Task: estimate the PBEsol result for SrIr2O6 [P-31m] (under +5.4% shear between [11-20] and [1-100]).
Answer: average nearest-neighbour interatomic distance 2.004 Å, shortest Ir–neighbor distance in the first coordination shell 1.939 Å and distance from iridium to the furthest atom in its first coordination sphere 1.961 Å

Task: estimate the BEEF-vdW result for Cu2AgZn [Pm].
Answer: near-Fermi-level density of states (DOS, window half-width ≈ 0.2 eV) 0.272 states/eV per atom